Computed values

At the r2SCAN-D4//ωB97X-D3(BJ) level, YCl3(thf) → YCl3 + thf in the gas phase (thf: tetrahydrofuran) (remark: not checked against measurements) shows a bond dissociation energy (BDE) at 0 K of 1.56 eV.
At the DD-PBE0 on HSE06 geometries level, a S–Mn defect pair (SN–MnGa) in hexagonal gallium(III) nitride (charge +1, spin 2, about Cs symmetry, nucleus: N with 4 Ga at 1.96 to 1.98 Å, 2.75 Å from the atom with the most spin) shows an isotropic hyperfine parameter A_iso of ¹⁴N of 3.36 MHz, a ¹⁴N dipolar HFCC A_dip (A∥ = A_iso + 2A_dip) of 0.51 MHz, a ¹⁴N nuclear quadrupole coupling constant of 0.22 MHz and an atomic spin population (Voronoi partitioning) of 0.025 electrons.